DFT results

| Compound | Symmetry | System | Functional | Remark | Result |
|---|---|---|---|---|---|
| polar orthorhombic Hf0.5Zr0.5O2 (space group 29) with cation-site Sr at 3.12% and compensating O vacancies on 1.56% of the O sublattice | - | single-domain (111) epitaxial film at -1% in-plane biaxial strain, single Zr16Hf15SrO63 SQS, 1 ∥ long axis, 3 ∥ polarization defined relative to the fluorite phase | DFT (r2SCAN) | not checked against measurements | elastic constant C44 89 GPa; elastic constant C55 86 GPa; elastic constant C66 120 GPa |
| adsorbed Si atom on Si-precovered Ru(0001), precoverage 15.7 × 10¹⁴ cm⁻² | - | periodic surface cell of 1.02 square nanometres | optB88-vdW//rev-vdW-DF2 | the same calculation in rev-vdW-DF2 missed its lab check on clean surfaces; the layer is metastable | energy of formation from SiH4(g) and H2(g) -0.38 eV; adsorption energy difference from the bare surface (positive if weaker) 0.76 eV |
| gas-phase ligand exchange between NbF5 and BCl3 to form NbClF4 and BCl2F | - | - | transition-state theory with Eckart tunneling on r2SCAN-D4//ωB97X-D3(BJ) | not checked against measurements; overstated, as the saddle lies below the reactants | log₁₀ of the rate coefficient in cm³ molecule⁻¹ s⁻¹ at 100 °C in the high-pressure limit -14.5; log₁₀ of the rate coefficient in cm³ molecule⁻¹ s⁻¹ at 200 °C in the high-pressure limit -14.5; log₁₀ of the rate coefficient in cm³ molecule⁻¹ s⁻¹ at 300 °C in the high-pressure limit -14.4; log₁₀ of the rate coefficient in cm³ molecule⁻¹ s⁻¹ at 400 °C in the high-pressure limit -14.4 |
| PtAl | P213, No. 198 | free-standing [110] nanowire (d = 1.2 nm), 54-atom Al27Pt27 repeat unit, axial transport at 300 K, atomic-sphere projection | DFT (r2SCAN) | - | proportion of the total ballistic conductance G_bal on atoms with reduced coordination 74.0 % |
| reaction cyclo[CH2CH2CHCHCH]* → CpH* + H* on Mo/N-terminated β-Mo2N(001) | - | - | harmonic transition-state theory on RPBE//rev-vdW-DF2 | - | log10(kf/s⁻¹) at 200 °C 10.1; log10(kf/s⁻¹) at 300 °C 10.7; log10(kf/s⁻¹) at 400 °C 11.1; base-10 logarithm of the per-site reverse rate constant in s⁻¹ at 300 °C and unit coverages 6.5 |
| CH3C(CH)NC(CH3)N adsorbed on Al/Ni-terminated NiAl(110) | - | - | rev-vdW-DF2 | - | d_min(C–Ni), adsorbate C to surface Ni 1.98 angstrom; d_min(C–Al), adsorbate C to surface Al 2.21 angstrom; d_min(N–Al), adsorbate N to surface Al 1.88 angstrom; d_min(N–Ni), adsorbate N to surface Ni 1.95 angstrom; d_max(C-C) within the adsorbate 1.51 angstrom; r_max(C–N), adsorbate-internal bonds 1.39 angstrom |
| Cs | P63/mmc | r2SCAN structure | DFT (r2SCAN) | - | ballistic-limit conductance per cross-sectional area, current crossing the (0001) plane 0.236 ×10¹⁵ S/m²; ballistic-limit conductance per cross-sectional area, current crossing the (10-10) plane 0.233 ×10¹⁵ S/m²; ballistic-limit conductance per cross-sectional area, current crossing the (11-20) plane 0.239 ×10¹⁵ S/m²; ballistic-limit conductance per cross-sectional area, current crossing the (10-11) plane 0.233 ×10¹⁵ S/m² |
| zinc-blende GaAs | F-43m | Be on Ga's site next to interstitial H, charge 0, C3v symmetry, local vibrational mode: the 2nd highest of 4, 2-fold degenerate | PBEsol at r2SCAN's lattice | - | harmonic mode frequency ω (64-site supercell, Brillouin zone sampled at one point) 564 cm-1 |